{"compound": "Sr3InO", "space_group": "Pm-3m", "system": "(001)-plane biaxial strain: -2%", "method": "HSE03", "remark": "without LO-TO splitting", "top zone-centre optical mode [cm⁻¹]": 243}
{"compound": "Y2CuAu", "space_group": "Fm-3m", "method": "PET-OMAD-S (machine-learned potential)", "remark": "without LO-TO splitting", "top zone-centre optical mode [cm⁻¹]": 164}
{"compound": "RbLiCu2Br4", "space_group": "I222", "method": "PET-OMAD-S (machine-learned potential)", "remark": "without LO-TO splitting", "top zone-centre optical mode [cm⁻¹]": 308}
{"compound": "BaMgSbF", "space_group": "P4/nmm", "method": "DFT-r2SCAN", "remark": "without LO-TO splitting", "top zone-centre optical mode [cm⁻¹]": 291}
{"compound": "MoCu2", "space_group": "R-3m", "method": "PET-MAD-S 1.6 (machine-learned potential)", "remark": "without LO-TO splitting", "top zone-centre optical mode [cm⁻¹]": 226}
{"compound": "Nb4Rh", "space_group": "I4/m", "method": "DFT-HSE06", "remark": "without LO-TO splitting", "top zone-centre optical mode [cm⁻¹]": 255}
{"compound": "Cd2Pb2BiAs3", "space_group": "C2", "method": "DFT-PBEsol", "remark": "without LO-TO splitting", "top zone-centre optical mode [cm⁻¹]": 196}
{"compound": "Be4Si3CN8", "space_group": "C2", "system": "-1.2% strain applied along the [001] axis", "method": "DFT-PBEsol", "remark": "without LO-TO splitting", "top zone-centre optical mode [cm⁻¹]": 1034}
{"compound": "KLaTi2O6", "space_group": "C2/m", "system": "-2% strain applied along the [010] axis", "method": "DFT-r2SCAN", "remark": "without LO-TO splitting", "top zone-centre optical mode [cm⁻¹]": 830}
{"compound": "CoBiSe", "space_group": "Pmn21", "method": "PET-OMat-S (machine-learned potential)", "remark": "without LO-TO splitting", "top zone-centre optical mode [cm⁻¹]": 240}
{"compound": "SrCuNiZn2", "space_group": "Cmcm", "system": "on the lattice of SrNiAuZn2", "method": "DFT-PBEsol", "remark": "without LO-TO splitting", "top zone-centre optical mode [cm⁻¹]": 187}
{"compound": "Pb3Sn2SeTe4", "space_group": "R-3m", "system": "(11-20)-plane biaxial strain: -0.8%", "method": "PET-OMat-S (machine-learned potential)", "remark": "without LO-TO splitting", "top zone-centre optical mode [cm⁻¹]": 139}
{"compound": "CaLaIn4", "space_group": "Imm2", "system": "-2% strain applied along the [100] axis", "method": "DFT-PBEsol", "remark": "without LO-TO splitting", "top zone-centre optical mode [cm⁻¹]": 164}
{"compound": "titanium diselenide", "space_group": "P2_1/c", "method": "GFN1-xTB (tight binding)", "remark": "without LO-TO splitting", "top zone-centre optical mode [cm⁻¹]": 243}
{"compound": "LiRuF6", "space_group": "P312", "system": "+3% biaxial strain in the (11-20) plane", "method": "CHGNet 0.3.0 (machine-learned potential)", "remark": "without LO-TO splitting", "top zone-centre optical mode [cm⁻¹]": 595}
{"compound": "LuAsTe", "space_group": "P4/nmm", "method": "DFT-HSE06", "remark": "without LO-TO splitting", "top zone-centre optical mode [cm⁻¹]": 157}